Computed values

Formula  Space group  Functional  Remark  Result
(10-1) Ag2Se surface  #14  DFT (r2SCAN)  perhaps lowered by a distortion  surface energy σ 0.36 J/m2
(101) LaPd2Ge surface  #62  DFT (r2SCAN)  -  WF 2.89 eV
SiC2  #33  DFT (r2SCAN)  -  bulk modulus B0 252 GPa
ordered InSe0.5S0.5  #31  r²SCAN+rVV10  -  atomic volume 25.2 Å3/atom
LiAl4Sb4Br  #31  hybrid DFT (HSE06)  -  calculated E_gap 1.79 eV
Ta6Au2C3  #166  DFT (r2SCAN)  -  E_form -0.54 eV/atom
CoNi9  #4  DFT (r2SCAN)  -  maximum local magnetic moment 2.06 Bohr magnetons; magnitude of the spin polarisation P at the Fermi energy 73 %
(112) CsNbTeO6 surface  #74  DFT (r2SCAN)  -  surface energy σ 1.07 J/m2